* trimethyl(pyrrolidino)silane adsorbed on bare TiN(100), coverage 0.86 per nm², intact: rev-vdW-DF2 shortest adsorbate–surface N–Ti distance 2.67 Å